DFT results

The (001) surface of LiCaIr4Ge4 [P4/mmm] was studied in r²SCAN, where its specific surface energy equals 0.47 J/m².

The (100) surface of Cu3FeSe4 [P-43m] was studied in r²SCAN, where its specific surface energy equals 0.50 J/m².

the CdIn$_{2}$GeAs$_{4}$(211) surface [No. 121] was studied in r2SCAN+rVV10, where its specific surface energy equals 0.77 J/m².

Within r²SCAN, the Pr$_{3}$CoC$_{4}$(001) surface [No. 12] (NSP calculation) is found to have a specific surface energy of 1.16 J/m².

Within PBEsol, the ZrNi$_{4}$In(211) surface [No. 216] (NSP calculation) is found to have a specific surface energy of 2.09 J/m².

The (110) surface of Ga4GeSb2Te [I-4] (another cut) was studied in r²SCAN, where its specific surface energy equals 0.75 J/m².

the LuZnGaO$_{4}$(100) surface [No. 12] was studied in r²SCAN, where its specific surface energy equals 0.69 J/m².

the SnSe$_{3}$(001) surface [No. 11] was studied in r2SCAN+rVV10, where its specific surface energy equals 0.24 J/m².

The (2-1-12) surface of PrTiSbO6 [P312] was studied in r²SCAN, where its specific surface energy equals 1.08 J/m².

the ScHf$_{3}$S$_{6}$(010) surface [No. 12] was studied in r2SCAN+rVV10, where its specific surface energy equals 0.94 J/m².

the cubic antiperovskite Sr$_{3}$AsN(210) surface was studied in r²SCAN (remark: may be polar), where its specific surface energy equals 0.81 J/m².

Within r²SCAN, the Y$_{3}$MnCo$_{8}$(10$\bar{1}$1) surface [No. 166] is found to have a specific surface energy of 1.63 J/m².

Within r²SCAN, the (0001) surface of LiGeSbTe3 [P3m1] is found to have a specific surface energy of 0.28 J/m².

Within r2SCAN+rVV10, the TaVB$_{4}$(10$\bar{1}$2) surface [No. 191] is found to have a specific surface energy of 2.23 J/m².

Within r²SCAN, the K$_{3}$Au$_{5}$Pb(110) surface [No. 74] is found to have a specific surface energy of 0.42 J/m².

Within r²SCAN, the (10-10) surface of Zr5Ge3B [P63/mcm] is found to have a specific surface energy of 1.65 J/m².

the Al$_{2}$CTe(101) surface [No. 122] (alternative slab cut) was studied in r²SCAN (remark: may be polar), where its specific surface energy equals 1.18 J/m².

Within r²SCAN, the Sc$_{2}$In$_{2}$S(10$\bar{1}$7) surface [No. 166] is found to have a specific surface energy of 0.77 J/m².

Within r2SCAN+U, the CrGeSbO$_{6}$(110) surface [No. 102] is found to have a specific surface energy of 1.37 J/m².

Within r2SCAN+rVV10, the Pb$_{2}$PtO$_{4}$(100) surface [No. 55] is found to have a specific surface energy of 0.57 J/m².

The (310) surface of GdMn3V4O12 [Im-3] was studied in r2SCAN+rVV10, where its specific surface energy equals 1.66 J/m².

Within r²SCAN, the Mn$_{3}$Co$_{4}$Si(100) surface [No. 139] is found to have a specific surface energy of 2.40 J/m².

Within r²SCAN, the La$_{2}$Pd$_{4}$Ga$_{3}$(130) surface [No. 64] is found to have a specific surface energy of 1.07 J/m².

the NiPd$_{3}$S$_{4}$(101) surface [No. 84] (NSP calculation) was studied in r²SCAN, where its specific surface energy equals 0.95 J/m².